First-principles data

InAlSO2 (P1)
functional: WC
remark: doubtful: it includes the strain energy of another functional's geometry
energy of mixing from InAlO3 and InAlS3 in the R32 structure: 82.86 meV/atom